1. interstitial Zn in amorphous AlN, charge q = 0, average of all cells: HSE06 on r2SCAN geometries (remark: not checked against measurements; a learned potential made the glass; a lower path may be missing; charge or spin leaves the guest in some cells) effective migration barrier over 10 Å, measured from the lowest site 2.94 eV
2. α-cristobalite SiO2(101) with 4.9 single silanols per nm², surface Si atom (bonded to 4 O; 2.9 Å below the surface's top heavy atom; one of 4 alike): PBEsol ΔSCF on r2SCAN+rVV10 geometries (remark: its lab check passed, but had no case like this) Si 2p3/2 binding energy (referenced to the vacuum level, calibrated to one measured line) 108.39 eV
3. beta-Si3N4 (P63/m), C on N's site, on the N site with 3 Si neighbours at a mean 1.73 Å, net spin 1 μB at charge 0 and 0 μB at charge -1, in a metastable form at charge -1: r2SCAN meta-GGA (remark: such values missed their lab check) emission FWHM at 0 K for electron capture in charge state 0 0.64 eV, emission FWHM at 0 K for hole capture in charge state -1 0.61 eV
4. polar orthorhombic ZrO2 (space group 29) with cation-site Ni at 3.12% and compensating O vacancies on 1.56% of the O sublattice, stress-free, single Zr31NiO63 special quasirandom structure, collective polarization reversal through the Pbcm intermediate with oxygen crossing the cation planes: r2SCAN meta-GGA (remark: the same calculation in r2SCAN+rVV10 missed its lab check; real films switch at far lower fields) intrinsic coercive field from max. dE/dP along the path, forward switching 14.3 MV/cm, ideal coercive field from the steepest point of the switching energy profile, backward 14.3 MV/cm
5. indium gallium zinc oxide (P2/m), nearest-neighbor Si_Ga–V_O pair, ordered-cation cell, O site, neighbours 2 Ga + 2 Zn, d_avg = 1.99 Å, M = 1 μB (q = +2), M = 0 μB (q = +1), metastable at q = +2: HSE06 hybrid DFT (remark: one charge is never the lowest (negative U); the pair isn't bound at some charges) configuration coordinate displacement ΔQ for the +2/+1 transition 4.98 amu^½ Å, peak atomic displacement for the +2/+1 charge-state pair 0.30 Å
6. the reaction Ir(Me-amd)(CO)2* → Ir(CO)2* + Me-amd* on Ir(111), Me-amd: N,N'-dimethylacetamidinate: optB88-vdW//rev-vdW-DF2 (remark: the same calculation in rev-vdW-DF2 missed its lab check; DFT didn't follow the whole path) intrinsic activation energy of the surface step, from the adsorbed reactant 0.33 eV, apparent activation energy relative to the gas-phase reactant -3.03 eV
7. bare Ru(0001) slab, reaction Mo(cht)(CO)3 → C10H7MoO3* + H* (by C-H scission; Mo(cht)(CO)3 = tricarbonyl(cycloheptatriene)molybdenum), at a gas pressure of 10 Pa, in a 1.01 nm² simulation cell: transition-state theory on rev-vdW-DF2//r2SCAN+rVV10 (remark: this method missed its lab check on sticking probabilities; the adsorbed molecule has a nearly broken bond) Arrhenius activation energy Ea with the adsorbed state as initial state, T = 250 °C 0.84 eV, log k (base 10, k in s⁻¹) for the surface reaction from the adsorbed state at 250 °C 5.6
8. amorphous mixed oxide of indium, gallium and zinc in the atomic proportions 1:2:1, O atom (neighbours Ga at 1.80 Å (which has 3 O), Ga at 1.80 Å (4 O); 2.93 Å from the defect) at an O vacancy (charge +1; the missing O was bonded to 3 Ga; nearest metals Ga at 1.8 Å, Ga at 1.8 Å, Ga at 2.4 Å, Ga at 3.3 Å and Zn at 3.4 Å): HSE06 on r2SCAN geometries (remark: a learned potential made the glass; this form is never the stable one in HSE06) integrated s spin density within the atom's PAW sphere 0.006 electrons, p component of the local spin magnetization in the PAW sphere 0.095 electrons
9. V_O defect in the interface region of a-Al2O3 on a-InGa3Zn2O8, 6.7 Å into the amorphous InGa3Zn2O8 from interface 2, total charge +1, reaction: H in the O vacancy → the vacancy + H on a nearby anion: HSE06 hybrid DFT (remark: one path at one site in one model; the products have a lower arrangement; not checked against measurements) energy change of the reaction (products minus reactants) -0.34 eV
10. monoclinic hafnium dioxide (P21/c), Ag_i, net charge +3 e: r2SCAN meta-GGA mean Bader charge on 4 O atoms at 2.0 Å from the defect centre -1.13 e, mean Bader charge on 2 Hf atoms at 2.6 Å from the defect centre 2.59 e, mean Bader charge on 2 O atoms at 2.7 Å from the defect centre -1.35 e, mean Bader charge on 2 Hf atoms at 3.0 Å from the defect centre 2.65 e, mean Bader charge on 2 O atoms at 3.1 Å from the defect centre -1.35 e, mean Bader charge on 2 Hf atoms at 3.3 Å from the defect centre 2.65 e
11. the reaction MoNF5* → MoNF4* + F* on Mo/N-terminated β-Mo2N(001): r2SCAN+rVV10//rev-vdW-DF2 (remark: this method puts whole depositions too far uphill; may include the slab's own magnetism) ΔE of reaction with adsorbates at infinite separation -1.27 eV
12. single BN sheet placed on a single polar sheet of CuBiP2Se6, √7×√7 on 1×1 cells, rotated by 19°, the polar layer strained to fit, as the polar layer's dipole switches from away from BN to toward it: HSE06-D3(BJ) on r2SCAN+rVV10 geometries (remark: not checked against measurements) change in electrostatic potential difference (top vacuum minus bottom vacuum) 0.575 V